Calculated properties

When a neutral Al vacancy in TlAlF4 (C2/c) (24-atom cell, from the pure elements) is calculated with HSE (remark: doubtful: it includes the strain energy of another functional's geometry), the defect formation energy is 12.7 eV.